Calculations on a Cr-on-Si substitution in β-trisilicon tetranitride (charge +1, spin 1/2, about Cs symmetry, nucleus: Si with 4 N at 1.72 to 1.77 Å, 3.06 Å from the atom with the most spin) with HSE (remark: the isotropic part lacks core polarization) yield a ²⁹Si isotropic hyperfine coupling constant of -10.9 MHz and an axial spin-dipolar term b of the ²⁹Si A-tensor (A∥ = a_iso + 2b) of -1.37 MHz.
With HSE, we obtain for Cr on Si's site in diamond cubic Si (space group Fd-3m) (charge -1, spin 3/2, about C3v symmetry, nucleus: Si with 4 Si at 2.33 to 2.36 Å, 4.01 Å from the atom with the most spin, mean of 3 alike) (remark: the isotropic part lacks core polarization) a ²⁹Si isotropic hyperfine coupling constant of -12.3 MHz and an axial spin-dipolar term b of the ²⁹Si A-tensor (A∥ = a_iso + 2b) of -0.99 MHz.
With DD-PBE0 on HSE06 geometries, we obtain for a B-on-C substitution paired with a N-on-C substitution in 4H-carborundum (4H polytype, charge +1, spin 1/2, on the hexagonal site of C and the quasi-cubic site of C, about C1 symmetry, nucleus: Si with 2 C at 1.87 Å, 1 N at 1.91 Å and 1 B at 1.92 Å, 1.92 Å from the atom with the most spin) (remark: the isotropic part lacks core polarization) a ²⁹Si isotropic hyperfine coupling constant of 18.2 MHz and an axial spin-dipolar term b of the ²⁹Si A-tensor (A∥ = a_iso + 2b) of -0.73 MHz.
Calculations on a vacancy of N next to a vacancy of Si in Si2N2O (space group Cmc21) (charge 0, spin 1/2, about C1 symmetry, nucleus: Si with 1 O at 1.63 Å and 3 N at 1.72 to 1.73 Å, 3.71 Å from the atom with the most spin) with DD-PBE0 on HSE06 geometries (remark: the isotropic part lacks core polarization) yield a ²⁹Si isotropic hyperfine coupling constant of 1.42 MHz and an axial spin-dipolar term b of the ²⁹Si A-tensor (A∥ = a_iso + 2b) of -0.26 MHz.